Simulation summary

[r2SCAN+D3(BJ)+SOC] Hf₃TaC in Pm3̄m: heat of formation = -0.28 eV per atom
[GGA-PBEsol] Be3ZnO4 in I-42m: heat of formation = -2.43 eV per atom
[r²SCAN] HfZr₃O₈ in P2/m: heat of formation = -3.70 eV per atom
[LDA] NbV₂SiC₄ in P3m1 (remark: doubtful: it includes the strain energy of another functional's geometry): heat of formation = 0.12 eV per atom
[GGA-PBEsol] Ti₂Zr₂GeSi in P4mm: heat of formation = -0.51 eV per atom
[HSE] FrCsAg₂Te₂ in P3̄m1: heat of formation = -0.76 eV per atom
[r²SCAN] MgYNO in Pmc2₁: heat of formation = -2.35 eV per atom
[MACE-MPA-0 (machine-learned potential)] Cd₃Zn₃O₂Te₄ in Cm: heat of formation = -0.57 eV per atom
[MACE-MPA-0 (machine-learned potential)] BaSrIr₄Ge₄ in Cmmm: heat of formation = -0.62 eV per atom
[PET-OMAD-S (machine-learned potential)] Ga3AlAs2Sb2 in Cmm2: heat of formation = -0.21 eV per atom
[LDA] Ti₂Ge₂O₇ in C2/m (remark: doubtful: it includes the strain energy of another functional's geometry): heat of formation = -2.46 eV per atom
[GGA-PBEsol] InB4As2P3 in R3m: heat of formation = -0.03 eV per atom
[SevenNet-l3i5 (machine-learned potential)] NbWMo4 in Cmmm: heat of formation = -0.08 eV per atom
[r²SCAN] BaFe₂O₆ in P3̄1m (remark: not the ground state; doubtful): heat of formation = -1.74 eV per atom
[HSE] RhCuAl₂ in Fm3̄m: heat of formation = -0.76 eV per atom
[PET-OMat-S (machine-learned potential)] Hf₃ZrC₂N₂ in P4/mmm: heat of formation = -1.45 eV per atom
[r²SCAN] BaSr3Mg2As4 in Cm: heat of formation = -1.26 eV per atom
[WC] Cs₃RbTe₄ in Pm (remark: doubtful: it includes the strain energy of another functional's geometry): heat of formation = -0.84 eV per atom
[mBEEF] Ga₃AlAs₄ in Amm2: heat of formation = -0.48 eV per atom
[RPA@PBEsol] Zr2CO in P4/mmm (remark: doubtful: it includes the strain energy of another functional's geometry): heat of formation = -1.86 eV per atom
[PBEsol+SOC] Sc₂ZrN₃ in P3̄m1 (remark: doubtful: it includes the strain energy of another functional's geometry): heat of formation = -2.09 eV per atom
[PBEsol+SOC] Li₂Ag₂TiS₄ in I4̄2m (remark: doubtful: it includes the strain energy of another functional's geometry): heat of formation = -0.94 eV per atom
[GGA-PBEsol] BaSrCd4Ag2Zn2 in Amm2: heat of formation = -0.22 eV per atom
[HSE] KNaPH in P3m1: heat of formation = -0.36 eV per atom